Calculated properties

Co7NiSi16 (Fm-3m)
functional: DFT (r2SCAN)
TCR at 300 K: 0.42 % per K
resistivity ρ at T = 77 K: 0.76 uOhm cm
electronic mean free path λ at T = 300 K weighted by contribution to the current: 13 nm
Drude scattering time τ at 300 K: 15 fs
electronic contribution to the thermal conductivity at 300 K (Wiedemann–Franz law): 79 W/mK
ħΩ_p: 5.9 eV

cubic Pd3In7 (Im-3m)
functional: DFT (r2SCAN)
TCR at 300 K: 0.34 % per K
resistivity ρ at T = 77 K: 2.7 uOhm cm
8 nm wire resistivity at 300 K along the best of three axes: 43 uOhm cm
electronic mean free path λ at T = 300 K weighted by contribution to the current: 17 nm
Drude scattering time τ at 300 K: 16 fs
electronic contribution to the thermal conductivity at 300 K (Wiedemann–Franz law): 58 W/mK

hexagonal ordered Zr0.5Ti0.5Sb0.5P0.5 (P63mc)
functional: DFT (r2SCAN)
TCR at 300 K: 0.39 % per K
resistivity ρ at T = 77 K: 3.7 uOhm cm
8 nm wire resistivity at 300 K along the best of three axes: 68 uOhm cm
electronic mean free path λ at T = 300 K weighted by contribution to the current: 13 nm
Drude scattering time τ at 300 K: 29 fs
electronic contribution to the thermal conductivity at 300 K (Wiedemann–Franz law): 22 W/mK

cubic Ti7SiN8 (Fm-3m)
functional: DFT (r2SCAN)
TCR at 300 K: 0.42 % per K
resistivity ρ at T = 77 K: 3.0 uOhm cm
8 nm wire resistivity at 300 K along the best of three axes: 41 uOhm cm
electronic mean free path λ at T = 300 K weighted by contribution to the current: 2.6 nm
Drude scattering time τ at 300 K: 4.9 fs
electronic contribution to the thermal conductivity at 300 K (Wiedemann–Franz law): 21 W/mK

orthorhombic MoPt2 (Immm)
functional: PBEsol + SOC
TCR at 300 K: 0.36 % per K
resistivity ρ at T = 77 K: 2.6 uOhm cm
8 nm wire resistivity at 300 K along the best of three axes: 14 uOhm cm
electronic mean free path λ at T = 300 K weighted by contribution to the current: 6.2 nm
Drude scattering time τ at 300 K: 9.3 fs
electronic contribution to the thermal conductivity at 300 K (Wiedemann–Franz law): 44 W/mK

orthorhombic Ba2PdPtIn4 (Amm2)
functional: DFT (r2SCAN)
TCR at 300 K: 0.34 % per K
resistivity ρ at T = 77 K: 6.6 uOhm cm
8 nm wire resistivity at 300 K along the best of three axes: 51 uOhm cm
electronic mean free path λ at T = 300 K weighted by contribution to the current: 7.9 nm
Drude scattering time τ at 300 K: 11 fs
electronic contribution to the thermal conductivity at 300 K (Wiedemann–Franz law): 24 W/mK

orthorhombic CaLaPt2 (Amm2)
functional: PBEsol + SOC
TCR at 300 K: 0.34 % per K
resistivity ρ at T = 77 K: 4.4 uOhm cm
8 nm wire resistivity at 300 K along the best of three axes: 31 uOhm cm
electronic mean free path λ at T = 300 K weighted by contribution to the current: 8.6 nm
Drude scattering time τ at 300 K: 15 fs
electronic contribution to the thermal conductivity at 300 K (Wiedemann–Franz law): 35 W/mK

tetragonal BaZn2Sn2 (P4/nmm)
functional: DFT (r2SCAN)
TCR at 300 K: 0.34 % per K
resistivity ρ at T = 77 K: 4.4 uOhm cm
8 nm wire resistivity at 300 K along the best of three axes: 39 uOhm cm
electronic mean free path λ at T = 300 K weighted by contribution to the current: 11 nm
Drude scattering time τ at 300 K: 11 fs
electronic contribution to the thermal conductivity at 300 K (Wiedemann–Franz law): 35 W/mK

LuCoC2 (Amm2)
functional: DFT (r2SCAN)
TCR at 300 K: 0.45 % per K
resistivity ρ at T = 77 K: 3.7 uOhm cm
8 nm wire resistivity at 300 K along the best of three axes: 38 uOhm cm
electronic mean free path λ at T = 300 K weighted by contribution to the current: 5.3 nm
Drude scattering time τ at 300 K: 17 fs
electronic contribution to the thermal conductivity at 300 K (Wiedemann–Franz law): 17 W/mK

tetragonal TaW7 (P4/mmm)
functional: PBEsol + SOC
TCR at 300 K: 0.37 % per K
resistivity ρ at T = 77 K: 0.78 uOhm cm
8 nm wire resistivity at 300 K along the best of three axes: 21 uOhm cm
electronic mean free path λ at T = 300 K weighted by contribution to the current: 24 nm
Drude scattering time τ at 300 K: 23 fs
electronic contribution to the thermal conductivity at 300 K (Wiedemann–Franz law): 120 W/mK

SnTaS2 (P63/mmc)
functional: PBEsol + SOC
TCR at 300 K: 0.36 % per K
resistivity ρ at T = 77 K: 5.3 uOhm cm
8 nm wire resistivity at 300 K along the best of three axes: 32 uOhm cm
electronic mean free path λ at T = 300 K weighted by contribution to the current: 9.1 nm
Drude scattering time τ at 300 K: 8.9 fs
electronic contribution to the thermal conductivity at 300 K (Wiedemann–Franz law): 26 W/mK

hexagonal Y3Mg3RhCuZn (P-6)
functional: DFT (r2SCAN)
TCR at 300 K: 0.35 % per K
resistivity ρ at T = 77 K: 8.4 uOhm cm
8 nm wire resistivity at 300 K along the best of three axes: 33 uOhm cm
electronic mean free path λ at T = 300 K weighted by contribution to the current: 3.9 nm
Drude scattering time τ at 300 K: 8.3 fs
electronic contribution to the thermal conductivity at 300 K (Wiedemann–Franz law): 16 W/mK